Within HISS, RbSnInCl6 (rubidium tin indium chloride) [P312] (remark: doubtful) is found to have a hole effective mass m_h* harmonically averaged over directions of 7.118 m0.